Calculated properties

| formula | system | functional | remark | ¹⁷O A-tensor eigenvalue of smallest magnitude [MHz] | oxygen-17 hyperfine interaction tensor eigenvalue with the middle absolute value [MHz] | oxygen-17 hyperfine interaction tensor eigenvalue farthest from zero [MHz] | core correction A<sub>1c</sub> to the ¹⁷O Fermi-contact hyperfine coupling [MHz] |
|---|---|---|---|---|---|---|---|
| ferroelectric orthorhombic hafnium dioxide | Ta–La complex (Ta<sub>Hf</sub>–La<sub>Hf</sub>), charge -3, spin 1/2, about C1 symmetry, nucleus: O with 2 Hf at 2.03 to 2.09 Å and 1 Ta at 2.09 Å, 2.09 Å from the atom with the most spin | hybrid DFT (HSE06) | the electron may be partly the host's own | 2.82 | 3.91 | -8.48 | 1.92 |